1. D022 Mn3Ga (I4/mmm): revPBE formation energy from the elements -0.14 eV atom⁻¹